Simulation summary

amorphous In-Ga-Zn-O (In:Ga:Zn = 2:1:1), O atom (bonded to 2 In, 1 Ga and 1 Zn; 3.78 Å from the defect) at interstitial H (charge +1; as a hydroxyl; nearest metals Ga at 2.3 Å, Zn at 2.5 Å, In at 2.7 Å, Ga at 2.7 Å and Zn at 2.8 Å) / r²SCAN (remark: such values missed their lab check; a learned potential made the glass) / C_Q (e²qQ/h) of ¹⁷O -2.94 MHz / asymmetry parameter η of the electric field gradient tensor 0.04
low-density a-InGaZnO₄ model with ρ = 5.24 g·cm⁻³, O atom (bonded to 1 Ga and 3 Zn at 1.90 to 2.00 Å), no defects, quench #4 / HSE06 on r2SCAN geometries (remark: such values missed their lab check; a learned potential made the glass) / C_Q (e²qQ/h) of ¹⁷O 1.72 MHz
In-Ga-O in the amorphous phase (In:Ga at. ratio 1:1), O atom (bonded to 1 In and 3 Ga; 3.17 Å from the defect) at an O vacancy (charge 0; the missing O was bonded to 3 In and 1 Ga; nearest metals Ga at 1.7 Å, In at 2.0 Å, In at 2.5 Å, In at 2.7 Å and In at 3.2 Å) / LAK on r2SCAN geometries (remark: such values missed their lab check; a learned potential made the glass; it may ionize in a larger cell) / C_Q (e²qQ/h) of ¹⁷O -2.52 MHz